First-principles data

CsAuGe2Cl6 [Pa-3], window: 120 400; r²SCAN; Raman efficiency of the most intense line between 120 and 400 cm⁻¹ 393.1 10⁻⁹ per cm and steradian; total Raman scattering efficiency in the 120–400 cm⁻¹ range (excluding LO modes) 1072.2 10⁻⁹ per cm and steradian; area of the dominant Raman band in the 120–400 cm⁻¹ window normalised to the whole-spectrum area 21 %; highest Γ-point phonon frequency without LO–TO splitting 387 cm^-1
CaV2O6 [C2/m]; r²SCAN; Raman efficiency of the most intense line between 120 and 400 cm⁻¹ 534.9 10⁻⁹ per cm and steradian; total Raman scattering efficiency in the 120–400 cm⁻¹ range (excluding LO modes) 1258.6 10⁻⁹ per cm and steradian
NbAsO4 [Pna21], window: 120 400; r²SCAN; Raman efficiency of the most intense line between 120 and 400 cm⁻¹ 944.6 10⁻⁹ per cm and steradian; total Raman scattering efficiency in the 120–400 cm⁻¹ range (excluding LO modes) 4065.6 10⁻⁹ per cm and steradian; area of the dominant Raman band in the 120–400 cm⁻¹ window normalised to the whole-spectrum area 12 %; highest Γ-point phonon frequency without LO–TO splitting 934 cm^-1
SeO2 [P63/m], window: 120 400; r²SCAN+rVV10; Raman efficiency of the most intense line between 120 and 400 cm⁻¹ 304.6 10⁻⁹ per cm and steradian; total Raman scattering efficiency in the 120–400 cm⁻¹ range (excluding LO modes) 876.7 10⁻⁹ per cm and steradian; area of the dominant Raman band in the 120–400 cm⁻¹ window normalised to the whole-spectrum area 14 %; highest Γ-point phonon frequency without LO–TO splitting 955 cm^-1